First-principles data

At the r²SCAN+rVV10 level, the etch step (*O)3Si(OSi(CH3)3) + H2O(g) → (*O)3Si(OH) + Si(CH3)3(OH)(g) (H2O replacing OSi(CH3)3) on amorphous SiO2 with 2.1 OSiMe3 and 2.1 OH per nm² (at the Si that starts bonded to O at 1.59, O at 1.61, O at 1.65 and O at 1.65 Å, whose 1.59 Å bond breaks, 1.45 nm² cell) (remark: this method missed its lab check on barriers; one patch of a glass that a learned potential made; one site of one small amorphous model) shows an activation barrier (from the adsorbed state) of 1.24 eV, a transition-state energy (relative to the separated reactants) of 0.83 eV, a reverse barrier (from the adsorbed products) of 1.10 eV and an overall barrier (largest rise from any state to a later one, desorption included) of 1.24 eV.
According to HSE06-D3(BJ)//r²SCAN+rVV10, the reaction F* + H* → HF(g) (recombinative desorption) at the two atoms of one dimer (Ge-F and Ge-H) on otherwise H-covered Ge(001)-2×1 (2.56 nm² cell) (remark: r2SCAN+rVV10 missed its lab check on barriers) has an activation barrier of 1.82 eV and a reverse barrier (from the adsorbed products) of 0.46 eV.